Computed values

SnHgTiTe4 in No. 160 by rVV10 => energy of formation -0.25 eV per atom